Calculated properties

We ran GGA-PBE on Cs2AgSbCl6 double perovskite [Fm-3m] (at 2 GPa) and found that its electron band mass is 0.36 m_e.
When ordered In<sub>0.5</sub>Sc<sub>0.5</sub>N [No. 156] is calculated with GGA-PBEsol, the electron band mass is 0.20 m_e.